Relaxed structures from a DFT study of the aqueous oxidation of the Si-Si bond of SiF-Si at a corner of a ten-atom cage cut from silicon and capped with H, as on a (111) face (a cluster model of silicon) by H2O2 with HF; 3 further explicit waters, its parts already together, multistep oxidation

They can include metastable forms and fragments. Learned potentials proposed many of the starting structures.

The reactants' complex (2 F, 24 H, 5 O and 10 Si atoms, singlet), relaxed in B3LYP-D4 in a continuum of water:
41
pbc="F F F"
F 0.07 1.122 -2.458
Si 0.806 0.381 -1.16
Si 0.455 -1.932 -1.356
Si 1.474 -2.988 0.478
Si 0.556 -2.165 2.475
Si 0.919 0.149 2.628
Si 3.223 0.591 2.575
Si 4.139 -0.22 0.572
Si 3.778 -2.536 0.428
Si 3.105 0.856 -1.244
Si -0.135 1.221 0.821
O -2.36 3.795 -0.969
O -3.122 3.853 -2.193
F -4.181 2.485 0.529
O -3.274 -1.613 0.6
O -2.688 1.259 -2.933
O -4.205 0.51 -0.791
H -1.005 -2.222 -1.388
H 1.056 -2.415 -2.63
H 1.243 -4.458 0.378
H 1.187 -2.853 3.635
H -0.907 -2.443 2.509
H 0.333 0.666 3.898
H 3.886 -0.074 3.731
H 3.461 2.056 2.684
H 5.602 0.067 0.528
H 4.444 -3.213 1.575
H 4.369 -3.064 -0.832
H 3.667 0.364 -2.531
H 3.316 2.327 -1.164
H 0.085 2.69 0.894
H -1.594 0.949 0.844
H -3.001 3.387 -0.338
H -2.982 2.946 -2.569
H -4.194 1.586 -0.039
H -2.684 -1.341 1.321
H -2.73 -2.203 0.054
H -1.724 1.118 -2.873
H -2.947 0.947 -3.814
H -3.82 -0.266 -0.302
H -3.623 0.681 -1.573

The products' complex (2 F, 24 H, 5 O and 10 Si atoms, singlet), relaxed in B3LYP-D4 in a continuum of water:
41
pbc="F F F"
F 2.448 0.649 1.616
Si 0.922 0.808 1.028
Si 0.017 2.793 1.918
Si -2.08 3.258 0.962
Si -1.984 3.092 -1.378
Si -1.279 0.94 -2.003
Si -2.699 -0.702 -1.096
Si -3.133 -0.446 1.202
Si -3.723 1.765 1.721
Si -1.221 -1.04 2.424
Si 0.955 0.71 -1.314
O 1.434 -2.951 0.535
O 0.124 -0.529 1.569
F 3.146 -2.887 -2.842
O 0.55 -3.401 -2.048
O 3.832 -2.49 -0.596
O 4.63 0.071 -0.169
H -0.082 2.68 3.399
H 0.969 3.886 1.578
H -2.461 4.646 1.352
H -1.038 4.101 -1.931
H -3.338 3.368 -1.932
H -1.33 0.815 -3.489
H -3.996 -0.623 -1.824
H -2.119 -2.052 -1.344
H -4.242 -1.362 1.594
H -5.016 2.111 1.067
H -3.897 1.892 3.194
H -1.193 -0.403 3.766
H -1.085 -2.508 2.573
H 1.753 1.849 -1.841
H 1.552 -0.569 -1.77
H 1.011 -2.156 0.904
H 5.539 0.133 0.165
H 0.996 -3.096 -0.339
H -0.05 -2.707 -2.363
H 1.414 -3.199 -2.465
H 4.132 -1.555 -0.446
H 3.479 -2.686 -1.859
H 2.989 -2.603 -0.075
H 4.072 0.398 0.558

An intermediate (2 F, 24 H, 5 O and 10 Si atoms, singlet), relaxed in B3LYP-D4 in a continuum of water:
41
pbc="F F F"
F -1.873 -0.39 2.079
Si -1.19 -0.088 0.472
Si 1.002 -0.11 1.362
Si 2.448 -1.596 0.258
Si 1.409 -3.683 0.004
Si -0.481 -3.49 -1.371
Si 0.163 -2.585 -3.435
Si 0.989 -0.43 -3.034
Si 2.983 -0.683 -1.833
Si -0.593 0.785 -1.777
Si -2.095 -2.093 -0.381
O -2.098 1.426 0.368
O -3.175 1.714 1.358
F -0.626 3.255 3.504
O -1.553 1.177 4.176
O -0.815 3.602 0.979
O 1.507 3.836 -0.055
H 1.032 -0.441 2.817
H 1.604 1.251 1.239
H 3.689 -1.762 1.073
H 1.015 -4.21 1.342
H 2.364 -4.66 -0.593
H -1.078 -4.845 -1.571
H -1.019 -2.534 -4.343
H 1.19 -3.448 -4.085
H 1.276 0.242 -4.339
H 3.647 0.636 -1.629
H 3.942 -1.558 -2.567
H -1.807 0.829 -2.655
H -0.078 2.191 -1.785
H -3.109 -1.773 -1.428
H -2.804 -2.892 0.662
H 1.437 3.629 -1.002
H -3.867 2.032 0.752
H 0.127 3.674 0.558
H -1.696 0.583 3.394
H -0.935 0.706 4.759
H -0.716 3.497 1.976
H -1.267 2.757 0.645
H -1.03 2.312 3.801
H 2.079 3.136 0.304
